Computed values

We ran ωB97X-D3(BJ) on gaseous SeO(OH)2⁻ (doublet, in loosely held pieces, anion of: dihydroxooxoselenium) and found that its Hirshfeld charge on the Se atom is 0.13 e and its Hirshfeld spin population on the Se atom is 0.55.

When gaseous SeMeCl⁻ (doublet, anion of: chloro(methyl)selenium) is calculated with ωB97X-D3(BJ), the Hirshfeld charge on the Se atom is -0.26 e, the Hirshfeld charge on the methyl ligand is -0.13 e, the Hirshfeld charge on the Cl atom is -0.62 e, the Hirshfeld spin population on the Se atom is 0.70, the Hirshfeld spin population on the methyl ligand is 0.04 and the Hirshfeld spin population on the Cl atom is 0.25.

When gaseous SeF2 (name: selenium difluoride) is calculated with ωB97X-D3(BJ), the Hirshfeld charge on the Se atom is 0.32 e and the Hirshfeld charge on each F atom is -0.16 e.

We ran ωB97X-D3(BJ) on gaseous Se(NHMe)2⁻ (doublet, in loosely held pieces, anion of: bis(methylamido)selenium) (remark: the ion is at best metastable) and found that its Hirshfeld charge on the Se atom is -0.59 e and its Hirshfeld spin population on the Se atom is 0.00.